PICl₆ (space group P4̄2₁m) | r2SCAN+D4 | total magnetic moment per atom: 0.0 μ_B/atom
Zr3O5(SO4) (space group P-3) | r2SCAN | ρ: 4.12 g/cc | E_hull (compound itself excluded from the hull): 24 meV/atom | cohesive energy per atom: 6.51 eV/atom
Cr2TaNbO8 (space group Imm2) | PBEsol | total magnetic moment per atom: 0.0 μ_B/atom
Pt2SeI2 (space group I-4m2) | r2SCAN+rVV10 | formation energy: -0.2 eV/atom
SrC₂O₂N₂ (space group P2₁/c) | r2SCAN+rVV10 | total magnetic moment per atom: 0.0 μ_B/atom
Na2HfI6 (space group I4/m) | r2SCAN+rVV10 | volume per atom: 40 Å3/atom
lithium manganese iron oxide Li₃Mn₂Fe₃O₈ (space group P1) | r2SCAN | E_hull (compound itself excluded from the hull): 25 meV/atom
Lu₃O₄I (space group P4/mmm) | PBE | calculated smallest direct gap: 1.48 eV
K2Ca3Ge8 (space group R-3m) | HSE06 | calculated smallest direct gap: 1.21 eV
rubidium vanadium oxide RbV₃O₆ (space group P2₁/m) | r2SCAN+U | ρ: 3.69 g/cc
CdSi₂As₂ (space group P1) | r2SCAN | formation energy: -0.1 eV/atom
K₃NaW₂Tc₂O₁₂ (space group I4̄2d) | r2SCAN+rVV10 | CBM effective mass: 2.38 m0
sodium copper vanadium oxide NaCu₃V₄O₁₂ (space group Im3̄) | r2SCAN | ρ: 5.37 g/cc | E_hull (compound itself excluded from the hull): 33 meV/atom | cohesive energy per atom: 5.31 eV/atom | Fermi-level density of states: 0.24 per eV per atom
copper aluminum chromium telluride CuAlCr₂Te₄ (space group I4̄) | r2SCAN+rVV10 | total magnetic moment per atom: 1.0 μ_B/atom
monoclinic CoSb2 (space group P21/c) | r2SCAN | formation energy: -0.1 eV/atom; vs lab value: formation enthalpy -54 kJ/mol (298 K)
manganese bromide MnBr₂ (space group P3̄1m) | r2SCAN+U+rVV10 | formation energy: -1.2 eV/atom; vs lab value: MnBr2 (hexagonal, P-3m1): formation enthalpy -384.9 kJ/mol (298 K)